Ir(111)-(2×2)-O (θ = 1/4, fcc sites), surface Ir atom (bonded to 9 Ir, and to N of the adsorbate; 1.2 Å below the adsorbate-free surface's top heavy atom) beside adsorbed atomic N, surface coverage 0.98 nm⁻²
functional: PBEsol ΔSCF on r2SCAN+rVV10 geometries
Ir 4f7/2 core-level binding energy relative to EF (calibrated against one experimental peak): 60.57 eV
Ir 4f7/2 core-level shift with respect to the substrate line: -0.23 eV